monoclinic Cs2TlInTe2 in Pm, 1/1 superlattice by MS2 => mean atomic volume 44.7 Å^3/atom
Mg2BeN2 in I4/mmm by PET-MAD-S 1.6 (machine-learned potential) => mean atomic volume 10.6 Å^3/atom
Cd3Hg2Te5 in R3m by hybrid DFT (HSE06) => mean atomic volume 35.3 Å^3/atom
monoclinic RuGe2 in C2/m, external pressure of 10 GPa by PET-OMAD-S (machine-learned potential) => mean atomic volume 14.4 Å^3/atom